According to r²SCAN, Mg7InGa5 [Imm2] has an interband ε2 (0.5 eV) of 228, an interband ε2 (0.75 eV) of 120, an interband ε2 (1 eV) of 74, an interband ε2 (1.25 eV) of 50, an interband ε2 (1.5 eV) of 35 and an interband ε2 (2 eV) of 18.